Computed values

[rev-vdW-DF2//r2SCAN+rVV10] bare Mo(110), reaction MoOCl4 → MoOCl3* + Cl* at a full inhibitor layer of butanal (bound by butanal → C4H7O* + ½ H2; 5.9 per nm²), 1.54 nm² cell (remark: not checked against measurements; the inhibitors move aside, over an unknown barrier): energy change of reaction from isolated reactants to adsorbed products = -0.71 eV
[rev-vdW-DF2] bond scission of adsorbed CH3C(CH3)NH2 that gives CH3C(CH3)NH* and H* on rhodium (111) (remark: not checked against measurements): ΔE_rxn (species adsorbed separately) = -0.06 eV
[rev-vdW-DF2//r2SCAN+rVV10] amorphous Si3N4 surface with 4.3 NH2 nm⁻² and 4.3 NH nm⁻², reaction N-H* + HfCl4 → N-HfCl3* + HCl at a full inhibitor layer of butyltrihydroxysilane (bound by Si(nBu)(OH)3 + NH2* → SiC4H11O3* + NH3; 3.4 per nm²), surface cell area 1.16 nm² (remark: not checked against measurements; its edge-sharing tetrahedra may be unusually reactive; one patch of a glass that a learned potential made; the slab has a lower form): energy change of reaction from isolated reactants to adsorbed products = 1.19 eV
[r2SCAN+rVV10//rev-vdW-DF2] surface reaction Al(acac)Cl(ads) → Al(acac)(ads) + Cl(ads) on Al3Sc(111) (Al/Sc-terminated), acac: acetylacetonate (remark: this method puts whole depositions too far uphill): ΔE_rxn (species adsorbed separately) = 0.17 eV
[rev-vdW-DF2//r2SCAN+rVV10] amorphous HfO2 surface with an OH density of 6.7 nm⁻², reaction O-H* + Hf(MeCp)2Me(OMe) → O-Hf(MeCp)2(OMe)* + CH4 (Hf(MeCp)2Me(OMe) = methoxo(methyl)bis(methylcyclopentadienyl)hafnium) at a full inhibitor layer of trimethoxy(propyl)silane (bound by Si(nPr)(OMe)3 + H* → SiC5H13O2* + CH4O; 2.5 per nm²), less one molecule per cell,, surface cell area 1.19 nm² (remark: not checked against measurements; one patch of a glass that a learned potential made): energy change of reaction from isolated reactants to adsorbed products = -1.07 eV, reaction energy including product desorption, relative to the separated reactants = -1.22 eV
[optB88-vdW//rev-vdW-DF2] the reaction Ir(EtCp)(cod)* → Ir(EtCp)* + cod* on Ir(211), cod: 1,5-cyclooctadiene (remark: this method puts whole depositions too far uphill): ΔE_rxn (species adsorbed separately) = -1.65 eV
[optB88-vdW//rev-vdW-DF2] bond scission of adsorbed CH2C(C)NCHC that gives CHC(C)NCHC* and H* on nickel (111) (remark: not checked against measurements): ΔE_rxn (species adsorbed separately) = 0.12 eV
[rev-vdW-DF2//r2SCAN+rVV10] H-covered Si(001)-2×1, with its top two layers of Ge, reaction H* + H* → H2(g) (recombinative desorption; both atoms leave one Ge atom) with both atoms from the first of two neighbouring top atoms that aren't dimerised (GeH-H and GeH-H), 2.36 nm² supercell (remark: not checked against measurements): overall reaction energy, products separated = 0.53 eV, energy change of reaction up to the adsorbed products = 0.79 eV
[optB88-vdW//r2SCAN+rVV10] adsorbate-free Si(100) with p(2×2) dimer buckling, reaction SiH3Me → SiCH5* + H* (SiH3Me = methylsilane), surface cell area 1.18 nm² (remark: not checked against measurements): energy change of reaction from isolated reactants to adsorbed products = -1.82 eV
[optB88-vdW//r2SCAN+rVV10] bare ruthenium(0001), reaction BuPO3H2 → O2P(OH)Bu* + H* (by O-H scission; BuPO3H2 = butylphosphonic acid), surface cell area 1.01 nm² (remark: not checked against measurements): energy change of reaction from isolated reactants to adsorbed products = -2.52 eV
[rev-vdW-DF2] SiCl2CH3* → SiClCH3* + Cl* on the Si-terminated (10-11) surface of hexagonal MoSi2 (remark: not checked against measurements): ΔE_rxn (species adsorbed separately) = -0.72 eV
[rev-vdW-DF2] the reaction CH3CH* → CH3C* + H* on Si-terminated ZrSi2(021) (axes c < a < b) (remark: not checked against measurements): ΔE_rxn (species adsorbed separately) = -0.27 eV
[r2SCAN+rVV10//rev-vdW-DF2] the reaction SiHCl3* → SiHCl2* + Cl* on W(110) (remark: not checked against measurements): ΔE_rxn (species adsorbed separately) = -3.08 eV
[r2SCAN+rVV10] Ti(0001) with a terrace F coverage of 0.8 nm⁻², etch step *TiF3 + *F → TiF4(g) (the Ti is an adatom, and takes F from the terrace), 1.19 nm² supercell (remark: not checked against measurements; r2SCAN+rVV10's magnetism here may be an artefact): ΔE_rxn including desorption of the products = 4.14 eV, ΔE to the adsorbed final state, prior to desorption = 0.46 eV, desorption energy of the volatile product = 3.69 eV, ΔE_r to the lowest-energy adsorbed product found = 0.33 eV, desorption energy of the gas-phase product from its most stable adsorbed configuration found = 3.81 eV
[HSE06-D3(BJ)//r2SCAN+rVV10] amorphous SiO2 surface with a Si-CH3 density of 4.1 nm⁻², reaction RuO4 → RuO4* (with its Ru=O added across a bond of the surface's Si, which opens), surface cell area 1.45 nm² (remark: not checked against measurements; its electronic state is in doubt; may include the release of crowding strain; one patch of a glass that a learned potential made; the slab may have a lower form): energy change of reaction from isolated reactants to adsorbed products = 0.54 eV
[optB88-vdW//rev-vdW-DF2] CH2NH* → CH2* + NH* on Co/Si-terminated CoSi(100) (remark: not checked against measurements): ΔE_rxn (species adsorbed separately) = 0.21 eV